{"compound": "hydroxylated bixbyite Y2O3(111), with 3.1 bridging OH per nm²", "system": "reaction O-H* + TiCl4 → O-TiCl3* + HCl (first ligand exchange), 1.94 nm² cell", "method": "transition-state theory on r2SCAN+rVV10", "remark": "this method missed its lab check on barriers; a lower path may exist; the products lie above the transition state", "log10[k(100 °C)/s⁻¹], starting from the adsorbed state": 3.2, "log10[k(200 °C)/s⁻¹], starting from the adsorbed state": 5.2, "log10[k(300 °C)/s⁻¹], starting from the adsorbed state": 6.5, "log10[k(400 °C)/s⁻¹], starting from the adsorbed state": 7.4}
{"compound": "hydroxylated α-Al2O3(0001) (15.3 nm⁻² bridging OH) with 10.2 nm⁻² of the OH exchanged for Br", "system": "in-plane supercell area: 1.37 nm2", "method": "r2SCAN+rVV10", "remark": "a rebuilt layer, which a real surface needn't reach", "vacuum-level shift ΔE_vac from the unmodified surface, with the slab-interior potential as reference [eV]": 3.03}
{"compound": "amorphous In-Ga-O with In:Ga = 1:2", "system": "O atom (bonded to 3 Ga; to 2 Ga without the defect; 2.98 Å from the defect) at interstitial H (charge -1; as H on metal; nearest metals Ga at 1.6 Å, In at 2.5 Å, Ga at 2.7 Å, Ga at 2.8 Å and In at 3.5 Å)", "method": "LAK on r2SCAN geometries", "remark": "such values missed their lab check; a learned potential made the glass; usually not the lowest form at this charge; includes a lasting rearrangement of the glass", "¹⁷O C_Q [MHz]": 4.89}
{"compound": "the reaction CH3NH2* → CH3NH* + H* on Si-terminated Mo5Si3(110)", "method": "harmonic transition-state theory on r2SCAN+rVV10//rev-vdW-DF2", "remark": "the same calculation in rev-vdW-DF2 missed its lab check on barriers", "log10 of the forward rate constant in s⁻¹ at 200 °C": 5.2, "log10 of the forward rate constant in s⁻¹ at 300 °C": 6.4, "log10 of the forward rate constant in s⁻¹ at 400 °C": 7.3, "log10 of the backward rate constant in site⁻¹ s⁻¹ at 300 °C and unit coverages": -2.0, "log10 γ at 300 °C, γ = reaction probability per gas-surface collision": -0.8}
{"compound": "initially bare monoclinic HfO2(-111), then modified (O replaced by 2 Br: 5.3 per nm²)", "system": "recoil ejection of HfBr2 from the surface, kick along the outward normal to the group HfBr2 as a whole, which has 3 Hf-Br and 1 Hf-O bonds to the surface and whose Hf lies 2.07 Å below the highest atom, 1.31 nm² cell at 0 K", "method": "r2SCAN molecular dynamics", "remark": "not checked against measurements; it probably comes clear as an ion, and the cost of making it neutral is counted; may be off, as the trajectory didn't conserve energy well; the threshold for a recoil of one of its atoms alone could be quite different", "threshold recoil energy for ejection of Hf as HfBr3O [eV]": 11.9}
{"compound": "gas-phase ion-pair formation e⁻ + CoCp(C2Me2) → Co(C2Me2)⁺ + Cp⁻ + e⁻", "system": "C2Me2: 2-butyne", "method": "r2SCAN-D4//ωB97X-D3(BJ)", "remark": "not checked against measurements; a ground state's spin is unsure", "thermodynamic threshold (T = 0 K) [eV]": 8.40}
{"compound": "SiMe3Cl adsorbed on bare β-Si3N4(10-10)", "system": "non-dissociative adsorption, θ = 0.76 nm⁻²", "method": "HSE06-D3//r2SCAN+rVV10", "remark": "not checked against measurements; at best metastable, as a reacted form is lower in r2SCAN+rVV10", "adsorption energy (negative if bound) [eV]": -1.63}
{"compound": "outward hopping of atomic N at the Ti(0001) facet", "system": "1.9 × 10¹⁴ N atoms/cm², migration from the most favorable site 2.15–4.3 Å deep to the most favorable one no deeper than 2.15 Å", "method": "RPBE + harmonic transition-state theory on rescaled rev-vdW-DF2 geometries and vibrations", "remark": "the same calculation in rev-vdW-DF2 missed its lab check; magnetic, but relaxed without spin", "log₁₀ k (T = 200 °C, k in s⁻¹)": -10.7, "log₁₀ k (T = 300 °C, k in s⁻¹)": -6.5, "log₁₀ k (T = 400 °C, k in s⁻¹)": -3.6}
{"compound": "monoclinic ZrO2", "space_group": "P2_1/c", "system": "Cd(Zr), charge -1, spin 1/2, about C1 symmetry, nucleus: Zr with 7 O at 1.99 to 2.32 Å, 4.71 Å from the atom with the most spin", "method": "r2SCAN on HSE06 geometries", "remark": "this charge is never the stable one", "⁹¹Zr quadrupole coupling constant C_Q [MHz]": -18.6, "Voronoi spin population of the atom [electrons]": 0.002}
{"compound": "H interstitial in amorphous In-Sn-O (In:Sn = 9:1)", "system": "153-atom model no. 1", "method": "HSE06 (relaxed in HSE06) + transition-state theory with r2SCAN prefactors", "remark": "a learned potential made the glass; the activation energy is too high, to judge by measurements on In-Ga-Zn oxides", "log10 of the defect diffusivity in cm²/s, charge +1, 100 °C": -17.9, "log10 of the defect diffusivity in cm²/s, charge +1, 200 °C": -14.2, "log10 of the defect diffusivity in cm²/s, charge +1, 300 °C": -11.7, "log10 of the defect diffusivity in cm²/s, charge +1, 400 °C": -10.1}
{"compound": "GaAs", "system": "Sn(Ga)–V(Ga) pair, charge 0, spin 1, about Cs symmetry, nucleus: As with 3 Ga at 2.44 to 2.46 Å, with the most spin", "method": "DD-PBE0 on HSE06 geometries", "remark": "probably depends on the cell's size; rough, as it's sensitive to the k-mesh", "C_Q(⁷⁵As) [MHz]": 39.6}
{"compound": "MFM capacitor at 0 V (ferroelectric: tetragonal P4mm KNbO3 (001), both electrodes: Rh (001))", "system": "16 cation planes, lower termination NbO2, upper termination KO, face-centered cubic Rh epitaxially strained to the film, no intermixing, single domain, P away from the lower interface", "method": "r2SCAN+rVV10", "remark": "not checked against measurements; sensitive to the k-mesh; a band edge is near the Fermi level in r2SCAN+rVV10, so carriers may spill into the film", "electric displacement field at the center of the film [μC cm⁻²]": 35.9}